{"compound": "monoclinic Na₂LaBiTe₂S₂", "space_group": "P2/m", "method": "GGA-PBEsol", "remark": "doubtful: the cell and its end members may not have kept one structure", "mixing energy relative to Na₂LaBiTe₄ and Na₂LaBiS₄ in the P2/m structure [meV/atom]": 29.44}